According to LAK with a full core hole on r2SCAN geometries, an O atom (neighbours In at 2.10 Å (which has 5 O), In at 2.20 Å (5 O), In at 2.22 Å (6 O), In at 2.23 Å (6 O)) in amorphous In2O3 (defect-free, quenched sample 7, 1 eV broadening, energy scale calibrated to ZnO's measured peak) (remark: such values missed their lab check; a learned potential made the glass) has an oxygen K-edge XAS onset (0.25 Mb cross-section threshold) of 531.46 eV, a centroid energy of the O K-edge absorption spectrum between 528 and 548 eV of 538.35 eV, an O K-edge XAS peak position (1st of 4 peaks) of 533.2 eV, an energy of the 2nd of 4 peaks in the O K-edge XANES of 537.0 eV, an E_peak (O K-edge absorption, peak 3 of 4) of 540.8 eV and an energy position of peak 4 of 4 in the O K-edge X-ray absorption near-edge structure of 543.1 eV.
According to PW6B95-D3(BJ)//ωB97X-D3(BJ), the protonolysis reaction Zr(OH)3Cl(g) + H2O(g) → Zr(OH)4(g) + HCl(g) (remark: the same calculation in ωB97M-V missed its lab check on activation energies; the saddle lies below the separated products) has an enthalpy barrier at 298 K with respect to the free reactants on the singlet potential energy surface of 23.8 kJ mol⁻¹.
According to RPBE//rev-vdW-DF2, MoOCl4 adsorbed on Mo(110) with an Al precoverage of 14.3 nm⁻² (simulation cell of 1.12 nm² in the surface plane) (remark: the same calculation in rev-vdW-DF2 missed its lab check on clean surfaces; it may split as it lands; an adsorbed state may be short-lived; the clean surface was searched harder than the layer) has a weakening of adsorption relative to the clean surface (positive if weaker) of 1.34 eV.
At the RPBE on rescaled PBEsol geometries level, the solute W on the (0001) surface of Ru (P63/mmc) (unreconstructed, with the B step (close-packed, with a triangular microfacet), on the vicinal (01-19) surface with terraces 10.5 Å wide on average, between A and B steps in turn, one W per 8.1 Å of step) (remark: the same calculation in r2SCAN+rVV10 missed its lab check) shows a step binding energy (most stable step site vs. most stable terrace site, positive if the step is favored) of 0.33 eV, a change in step energy per unit length on moving W from the terrace to the step of -41 meV/Å, a base-10 logarithm of the occupation of the most favourable step site relative to the most favourable terrace site (dilute Boltzmann approximation, 25 °C) of 5.7, a base-10 logarithm of the occupation of the most favourable step site relative to the most favourable terrace site (dilute Boltzmann approximation, 200 °C) of 3.6 and a base-10 logarithm of the occupation of the most favourable step site relative to the most favourable terrace site (dilute Boltzmann approximation, 400 °C) of 2.5.
At the RPBE level, P replacing Al at the coincidence heterointerface of Al3Sc(111) and the Ti-terminated (111) face of TiN (solute coverage 1 atom per 0.87 nm², 1:4 coincidence cell, 0° rotation, TiN strained -3.4% and -3.4%) (remark: the same calculation in r2SCAN missed its lab check; an idealized interface, with no sites tried inside the TiN; the conductor would break within itself first) shows a change in Griffith work of interfacial separation per solute atom (Rice-Wang, negative if embrittling), solute on the Al3Sc fracture surface of -0.50 eV.
According to HSE06 ΔSCF, an O atom (bonded to 2 Si at 1.67 to 1.68 Å and 1 Hf at 2.38 Å; 2.6 Å from the defect's centre; 1.5 Å into the amorphous SiO2 from the interface) at interstitial H (charge -1; 1.8 Å into the amorphous SiO2 from the interface) in a stack of amorphous HfO2 on amorphous SiO2 (remark: atoms' shifts narrowly missed their lab check; one small model of the interface) has an O 1s binding energy shift with respect to the same atom without the defect of -0.60 eV.
According to HSE06-D3(BJ)//r2SCAN+rVV10, the reaction Sn* + 4 F* + 2 CO(g) → Sn vacancy + SnF4(CO)2(g) at a top Sn atom (originally bonded to 5 O and 1 F) on fluorinated rutile SnO2(110) slab with 9.3 surface F per nm² (lateral cell area of 1.29 nm²) (remark: not checked against measurements; sensitive to the slab's thickness) has an energy change of the overall reaction per etched atom of 5.25 eV.
At the PBE0-D3(BJ)/SMD//B3LYP-D4 level, the aqueous cleavage of the Al-O bond of AlF2(H2O)-OAl(OH)2(H2O) (a cluster model of Al2O3) by water (3 further explicit waters, in pure water, hydrolysis) (remark: this method missed its lab check; includes the metal's uptake of water; the metal may hold too few waters; forms with a further bridge, which can be much lower, were left out) shows a Gibbs energy ΔG of the post-reactive complex relative to the reactants at infinite separation (25 °C) of -21.7 kJ mol⁻¹.